DFT results

1. Si, substitutional indium dopant adjacent to lithium in an interstitial position, q = 0, C3v: PBEsol at r2SCAN's lattice average Li–Si bond length (3 bonds of the defect Li, 64-site supercell, single k-point) 2.482 Å